DFT results

Calculations on In<sub>4</sub>PdLa (Cmcm) with DFT (PBEsol) yield an electronic DOS in a window of about ±0.4 eV centered on the Fermi energy of 0.372 states/eV per atom, a Voigt–Reuss–Hill shear modulus of 32.90 GPa, a Young's modulus (Voigt–Reuss–Hill average) of 86.00 GPa, a VRH Poisson's ratio of 0.307, a polycrystalline longitudinal sound velocity of 3.763 km/s and a polycrystalline transverse sound velocity of 1.986 km/s. Calculations on a neutral Ca vacancy in CsCl-type CaPd (Pm-3m) (32-atom cell) with DFT (r2SCAN) yield an electronic DOS in a window of about ±0.4 eV centered on the Fermi energy of 0.376 states/eV per atom. With MS0, we obtain for Y5RhAu4 (P4/mmm) an electronic DOS in a window of about ±0.4 eV centered on the Fermi energy of 0.578 states/eV per atom. With DFT (r2SCAN), we obtain for N<sub>O</sub> (next to 1 Ir and 1 W) in IrWNbO<sub>9</sub> (P3) (1 out of 27) an electronic DOS in a window of about ±0.4 eV centered on the Fermi energy of 0.289 states/eV per atom. Calculations on V<sub>Rh</sub> (q = 0) in Rh<sub>2</sub>CaBaGe<sub>2</sub> (P4mm) (24-atom host supercell) with DFT-LDA yield an electronic DOS in a window of about ±0.4 eV centered on the Fermi energy of 0.615 states/eV per atom. With hybrid DFT (HSE06), we obtain for Sr3Sn4Sb (I4/mcm) an electronic DOS in a window of about ±0.4 eV centered on the Fermi energy of 0.430 states/eV per atom. Calculations on a neutral Pt vacancy in YPt2Zn (P4/mmm) (32-atom cell) with DFT (r2SCAN) yield an electronic DOS in a window of about ±0.4 eV centered on the Fermi energy of 0.269 states/eV per atom. Calculations on Ta2Ru3 (I4/mmm) with DFT (r2SCAN) yield an electronic DOS in a window of about ±0.4 eV centered on the Fermi energy of 0.616 states/eV per atom.